Simulation summary

Q: What does LAK on r²SCAN geometries give for an In atom (neighbours O at 2.07, 2.08, 2.17, 2.23 and 2.24 Å; nearest metal Zn at 3.08 Å; 3.94 Å from the defect) at an O vacancy (charge +2; the missing O was bonded to 3 In and 1 Zn; nearest metals In at 2.0 Å, Zn at 2.3 Å, In at 2.4 Å, In at 2.7 Å and In at 3.5 Å) in indium zinc oxide (amorphous, 1 In per 3 Zn) (remark: such values missed their lab check, which had only other elements; a learned potential made the glass; includes a lasting rearrangement of the glass; the sign means little, as η is near 1)?
A: The ¹¹⁵In nuclear quadrupole coupling constant (C_Q) is 304 MHz and the η (EFG) is 0.94.

Task: estimate the LAK with a full core hole on r²SCAN geometries result for an O atom (of a hydroxyl; neighbours Ga at 2.03 Å (which has 5 O), In at 2.22 Å (6 O), In at 2.23 Å (5 O); H at 0.963 Å; 0.96 Å from the defect) at interstitial H (charge +1; as a hydroxyl; nearest metals Zn at 2.4 Å, Ga at 2.5 Å, Ga at 2.5 Å, In at 2.7 Å and In at 2.8 Å) in amorphous In-Ga-Zn oxide (In:Ga:Zn = 1:4:1) (1 eV broadening, energy scale calibrated to ZnO's measured peak) (remark: not checked against measurements; a learned potential made the glass).
Answer: O K-edge XANES peak height (absolute cross section, peak 1 of 2) 1.63 Mb and maximum cross-section σ$_{max}$ of O K-edge absorption peak 2 of 2 0.69 Mb

Task: estimate the HSE06-D3(BJ)//r²SCAN+rVV10 with a ωB97M-V cluster correction result for the etch step (*C)Si(OH)3 + H2O(g) → *CH + Si(OH)4(g) (H2O breaking the last Si-C back bond; once the site has reacted with 2 H2O) on hydrogen-terminated 4H-SiC(0001) with one Si-H bond per top-layer Si atom (cell area 0.98 nm²) (remark: r2SCAN+rVV10 missed its lab check on barriers; may include the relief of strain in an etched pit; on the hexagonally stacked one of this polytype's two terraces).
Answer: energy barrier for the back reaction from the adsorbed product complex 4.42 eV

Q: What does DFT (r2SCAN) give for a V_O–N complex near the o-HfO$_2$(100)/a-SiO$_2$ interface (0.7 Å from interface 1, on the orthorhombic HfO$_2$ side) (remark: one site in one model; a lower state of another sort isn't counted; not checked against measurements)?
A: The passivation energy referenced to molecular N$_2$, negative when exothermic, with E$_F$ at mid-gap of orthorhombic HfO$_2$ is 1.06 eV and the passivation reaction energy (negative if exothermic) from NH3, releasing 3/2 H2 (Fermi level at mid-gap of orthorhombic HfO2) is 2.05 eV.

Q: What does hybrid DFT (HSE06) give for Au at an interstitial site in zincblende ZnSe [F$\bar{4}$3m] (μ$_i$ = μ$_i$(pure element) for every species) (remark: a lower state may be missing; not checked against measurements)?
A: The formation energy ΔE$_f$ with the Fermi level at the center of the bandgap is 2.15 eV, the ground-state defect charge for E$_F$ − E$_V$ = E$_g$/2 is 1 e and the E$_{form}$ at the VBM (q = +1) is 0.94 eV.

Task: estimate the optB86b-vdW on r²SCAN geometries result for an Y substitutional on Ta in hexagonal Ta$_2$AlC [P6$_3$/mmc] (remark: not checked against measurements).
Answer: Y impurity formation energy, referenced to bulk Y and bulk Ta 0.68 eV

Q: What does r²SCAN+rVV10 give for the band of the Ge-Si stretch of SiH2 bonded to Ge and Si (mixed with the rock of SiH2 bonded to Ge and Si; rock of SiH3 bonded to Si; 2 modes per cell) at the reacting site after the step Si2H6(g) → Si2H5* + H* (at neighbouring atoms of two dimers in one row (bare Si and bare Ge)) on bare silicon (001) surface with a 2×1 reconstruction (2.4 nm² surface cell) (remark: the product may have lower forms; less sure, as it couples to atoms that were held)?
A: The share of the assigned vibration in the band is 39 %.

Q: What does DFT (LDA) give for HfO$_2$ in the tetragonal P42/nmc structure with Y replacing 6.25% of the cations, charge-balanced by vacancies on 1.56% of the O sites (ε$_{xx}$ = ε$_{yy}$ = -2% referred to the polar phase's (111) plane, this phase's own lowest-energy orientation, one SQS realization, Hf$_{30}$Y$_2$O$_{63}$) (remark: the same calculation in r2SCAN+rVV10 missed its lab check; the tetragonal cell is distorted, and is tetragonal only on average)?
A: The energy above the polar Pca2_1 film is 9.0 meV per formula unit.

Q: What does LC-ωPBE-D3(BJ)/SMD//B3LYP-D4 with no outer waters and a literature proton hydration energy give for the loss of H⁺ and H$_2$O from the neutral complex [Al(C$_{10}$H$_{13}$N$_2$O$_8$)(H$_2$O)] to form [Al(C$_{10}$H$_{12}$N$_2$O$_8$)]⁻ in water (ligand, in any protonation state: ethylenediaminetetraacetate) (remark: the same calculation in ωB97M-V/SMD missed its lab check; the method's mean absolute error on like measurements is 4.1 log units)?
A: The ionisation constant pKa at 25 °C is -3.1.

Task: estimate the ωB97M-V//r²SCAN+rVV10 result for the reaction In(OH)2* + F* → In vacancy + InF(OH)2(g) at a top In atom (originally bonded to 3 O and 3 F) on In$_2$O$_3$(111) (bixbyite, Ia-3, fluorinated surface, 3.4 F/nm²) (1.78 nm² supercell) (remark: not checked against measurements).
Answer: desorption energy of the etching product 6.88 eV

Task: estimate the DFT (r2SCAN) result for an O vacancy with added 2 F near the interface of SiO2 on Si(001) (model 2) (Si side of interface 1, d = 0.8 Å) (remark: one site in one model; not checked against measurements).
Answer: passivation energy gain relative to 2 free F atoms (positive = bound), for charge 0 both with and without the added atoms 9.24 eV, E$_{bind}$ (positive = bound) referenced to 2 F atoms in vacuum, E$_F$ = E$_V$ of Si 9.24 eV, energy released on binding 2 free F atoms, E$_F$ at mid-gap of Si 9.24 eV and E$_{bind}$ (positive = bound) referenced to 2 F atoms in vacuum, E$_F$ = E$_C$ of Si 9.24 eV

Task: estimate the r²SCAN with semicore states result for an O atom (bonded to 2 Ga and 2 Zn at 1.89 to 2.04 Å) in amorphous In-Ga-Zn oxide (In:Ga:Zn = 1:2:1) (defect-free, quenched sample 5) (remark: such values missed their lab check; a learned potential made the glass).
Answer: ¹⁷O quadrupolar coupling constant C_Q -1.89 MHz

Task: estimate the rev-vdW-DF2 result for IrF$_6$ on NH-precovered Ir(211) (7.3 NH/nm²) (supercell area of 1.09 nm²) (remark: includes a transfer of charge that depends on the cell, and is probably overstated).
Answer: total net Bader charge summed over the adsorbate atoms -1.33 e, adsorption-induced work function change 2.64 eV and ω$_{max}$ of the adsorbate (harmonic) 634 1/cm

Task: estimate the r²SCAN+rVV10 result for AlMe2(OiPr) adsorbed on α-cristobalite SiO2(101) with 4.9 F per nm² (coverage 0.61 per nm², intact).
Answer: energy cost of deforming the surface to its adsorbed geometry 3.44 eV, adsorbate preparation energy 0.90 eV, interaction energy (E$_{int}$) of the distorted fragments, adsorbate and surface -5.72 eV and nonlocal dispersion contribution to the adsorption energy -0.48 eV

Task: estimate the RPBE result for Cu diffusion along the Σ5 (310)[001] symmetric tilt grain boundary in fcc Rh (remark: the same calculation in r2SCAN missed its lab check).
Answer: ΔE$_{sub}$ of Cu relative to the most stable Cu state there 0.00 eV, energy difference between the substitutional Cu–vacancy pair on Rh sites and the most stable state of Cu there 1.20 eV and excess energy of interstitial or interstitialcy Cu over the most favorable Cu state there 0.45 eV

Task: estimate the hybrid DFT (HSE06) result for a Sn substitutional on La in A-La$_2$O$_3$ (M$_{tot}$ = 1 μ_B at q = 0, M$_{tot}$ = 0 μ_B at q = -1) (remark: one charge is never the lowest (negative U); such values missed their lab check).
Answer: Franck–Condon relaxation energy in charge state 0 after a vertical transition from charge state -1 1.25 eV, dimensionless Huang–Rhys coupling constant S for the defect relaxing in charge state 0 from its charge -1 geometry 33, effective phonon frequency ħΩ for charge state 0 in the 0/-1 configuration coordinate diagram 34 meV, Franck–Condon relaxation energy in charge state -1 after a vertical transition from charge state 0 1.29 eV, dimensionless Huang–Rhys coupling constant S for the defect relaxing in charge state -1 from its charge 0 geometry 38 and effective phonon frequency ħΩ for charge state -1 in the 0/-1 configuration coordinate diagram 29 meV

Q: What does HISS give for a Ru substitutional on Ti in tetragonal SrTiO$_3$ [I4/mcm] (M$_{tot}$ = 3 μ_B at q = +1, M$_{tot}$ = 2 μ_B at q = 0) (remark: depends on the cell's size; may include a distortion of the host itself; such barriers missed their lab check, and real ones can be far lower)?
A: The electron capture barrier from Marcus theory (initial charge state +1) is 0.22 eV, the classical barrier for hole capture at charge state 0 (configuration-coordinate diagram) is 0.38 eV and the nonradiative hole capture barrier in the Marcus approximation, charge state 0 before capture is 0.33 eV.

Q: What does binary-encounter-Bethe (BEB) theory on G0W0 levels//ωB97X-D3(BJ) give for gaseous Al(OAc) (name: (acetato)aluminium) (remark: not checked against measurements)?
A: The total electron impact ionisation cross-section at 70 eV is 10.8 Å², the total electron impact ionisation cross-section at 100 eV is 10.6 Å², the total electron impact ionisation cross-section at 200 eV is 8.51 Å², the total electron impact ionisation cross-section at 500 eV is 5.07 Å² and the total electron impact ionisation cross-section at 1000 eV is 3.10 Å².

Q: What does PBEsol on rescaled r²SCAN geometries give for an extra S atom in amorphous TiN (mean over cells, without zero-point energy) (remark: not checked against measurements; a site's energy may be too low, if the glass itself settled; a most stable site has a host atom moved to another place, and a lower one may have been missed; a learned potential made the glass)?
A: The ΔE$_{sol}$ per atom from triplet S$_2$(g) at the lowest-energy site is -3.26 eV.

Q: What does rev-vdW-DF2 give for SiHCl$_3$ on the bare copper (100) surface (molecularly adsorbed at 0.99 per nm²) (remark: the same calculation in r2SCAN+rVV10 missed its lab check; at best metastable, as a reacted form is lower in r2SCAN+rVV10)?
A: The E$_{ads}$ (negative for stable adsorption) is -0.43 eV.

Task: estimate the HSE06 on r²SCAN geometries result for an O atom (bonded to 4 In; 3.26 Å from the defect) at interstitial H (charge -1; as a hydroxyl; nearest metals In at 2.6 Å, In at 2.8 Å, In at 2.8 Å, In at 2.8 Å and In at 2.8 Å) in indium zinc oxide (amorphous, 5 In per 1 Zn) (remark: such values missed their lab check; a learned potential made the glass; it may ionize in a larger cell; metals trap two of the electrons, and in HSE06 such forms are almost never as stable as charge +1; includes a lasting rearrangement of the glass).
Answer: ¹⁷O quadrupolar coupling constant C_Q 2.55 MHz

Task: estimate the DFT (r2SCAN) result for a Cu substitutional on Ga next to a B substitutional on Ga in cubic GaAs (charge state -1, Cs symmetry).
Answer: average B–As bond length (4 bonds of the defect B, 64-site supercell, single k-point) 2.174 Å and net spin magnetic moment 1 μ_B

Q: What does DFT (r2SCAN) give for an O atom (bonded to 1 Ga and 2 Zn; 2.76 Å from the defect) at an O vacancy (charge +2; the missing O was bonded to 2 Ga and 1 Zn; nearest metals Ga at 2.1 Å, Zn at 2.6 Å, Zn at 3.0 Å, Ga at 3.3 Å and Zn at 3.4 Å) in amorphous Ga-Zn oxide (Ga:Zn = 1:5) (remark: not checked against measurements; a learned potential made the glass; without the cell's charged background, about 0.2 eV higher per unit of positive charge; with the core hole its sign may differ)?
A: The initial-state ΔBE(O 1s) vs. the O mean in the defect-free film is 0.53 eV and the O 1s binding energy shift in the initial-state approximation, relative to the same atom without the defect is 0.71 eV.

Task: estimate the DFT (r2SCAN) result for a Ga atom (bonded to 4 O; 3.74 Å from the defect) at interstitial H (charge -1; as a hydroxyl; nearest metals In at 2.5 Å, In at 2.5 Å, In at 2.6 Å, In at 2.8 Å and In at 3.2 Å) in indium gallium oxide (amorphous, 3 In per 1 Ga) (remark: not checked against measurements; a learned potential made the glass; metals trap two of the electrons, and in HSE06 such forms are almost never as stable as charge +1; includes a lasting rearrangement of the glass; without the cell's charged background, about 0.2 eV higher per unit of positive charge; with the core hole its sign may differ).
Answer: initial-state ΔBE(Ga 1s) vs. the Ga mean in the defect-free film -0.17 eV and Ga 1s binding energy shift in the initial-state approximation, relative to the same atom without the defect 0.21 eV